Calculated properties

ScNiAsO in P4/nmm was studied in DFT (r2SCAN), where its shear modulus equals 23 GPa and its elastic modulus equals 64 GPa.
Within DFT (r2SCAN), TmMg7 in I4/mmm is found to have a shear modulus of 20 GPa and an elastic modulus of 51 GPa.
Within r²SCAN+rVV10, galenobismutite (PbBi₂S₄) is found to have a shear modulus of 22 GPa and an elastic modulus of 55 GPa.
Within DFT-PBEsol, intermetallic La₃Ni₂Sn₃ in Cmcm is found to have a shear modulus of 32 GPa and an elastic modulus of 85 GPa.
Cs₃Ca₂I₂Cl₅ in I4/mmm was studied in DFT (r2SCAN), where its shear modulus equals 9 GPa and its elastic modulus equals 24 GPa.
the zinc indium gallium oxide Zn₄InGaO₇ in P6₃/mmc was studied in DFT (r2SCAN), where its shear modulus equals 53 GPa and its elastic modulus equals 144 GPa.
the niobium sulfide Nb₅S₄ in I4/m was studied in DFT (r2SCAN), where its shear modulus equals 65 GPa and its elastic modulus equals 168 GPa.
Within DFT (r2SCAN), intermetallic Nd₅Ga₃ in I4/mcm is found to have a shear modulus of 22 GPa and an elastic modulus of 57 GPa.